First-principles data

Ga2Se2S in Cm, -1.5% biaxial strain in the (100) plane | rVV10 (remark: without LO-TO splitting) | highest phonon wavenumber at q = 0 (without LO–TO splitting) 327 cm⁻¹
tetragonal MnRh2Al3 in P4/mmm, no. 123, (110)-plane biaxial strain: +1% | MS1 | density of electronic states g(E) within roughly 0.2 eV on either side of the Fermi level 0.289 states/eV per atom | spin polarization ratio near the Fermi energy -27.26 % | largest single-site spin moment (m_max) 1.839 μ_B | energy relative to the unstrained structure 1.394 meV atom⁻¹ | average in-plane stress (σxx + σyy)/2 (tensile > 0) 2.767 GPa
tetragonal platinum(II) sulfide, (100)-plane biaxial strain: -4.5% | MS-PBEl | energy relative to the unstrained structure 82.04 meV atom⁻¹ | average in-plane stress (σxx + σyy)/2 (tensile > 0) -16.62 GPa
triclinic CuC2NH2Br in P-1, no. 2, (010)-plane biaxial strain: +2.4% | DSH+SOC | calculated direct gap Eg,dir 3.910 eV
trigonal Mg2HgZn3Te6 in P3m1, no. 156 | r²SCAN+rVV10 | calculated direct gap Eg,dir 0.984 eV
orthorhombic Ca2Co4B4ON in Cmmm, no. 65, +2.4% strain along [100], no Poisson relaxation | CHGNet 0.3.0 (machine-learned potential) | softest optical mode frequency at q = 0 (negative if unstable) -117.6 cm⁻¹
ScInN2 in Pmmn, -3% uniaxial strain along [001] | OFR2 | cell volume per atom 11.8 Å³ per atom
ZrTiTa2Mo6 in Amm2 | EAM (force field) | bulk modulus B 216 GPa
trigonal ScSnIO6 in P312, no. 149, +2.4% biaxial (0001) strain at constant perpendicular cell length | r²SCAN | energy relative to the unstrained structure 14.92 meV atom⁻¹ | average in-plane stress (σxx + σyy)/2 (tensile > 0) 6.700 GPa
monoclinic MgAlSiN3 in P21, no. 4 | MS-B86bl | E_f -1.18 eV per atom
tetragonal BaRhAl4Si2 in P4/mmm, no. 123 | HSE12s | calculated energy band gap 0.00 eV
B8 magnesium telluride, (0001)-plane biaxial strain: +1% | PBEsol | static relative permittivity 19.8 [measured: unstrained MgTe (β, wurtzite, P63mc): static permittivity = 6.1]
monoclinic HfPtS2Se2 in C2/m, no. 12 | LDA | cell volume per atom 20.8 Å³ per atom
monoclinic Ga2B2N2SbAs in Cm, no. 8 | r²SCAN | density of electronic states g(E) within roughly 0.2 eV on either side of the Fermi level 0.066 states/eV per atom
tetragonal LiZn2GaO4 in I-42m, no. 121 | MACE-MPA-0 (machine-learned potential) | cell volume per atom 11.8 Å³ per atom
monoclinic ordered Mg0.25Cd0.5Hg0.25S in Pm, no. 6, +2.4% strain along [001], no Poisson relaxation | PBEsol (remark: doubtful) | static relative permittivity 10.9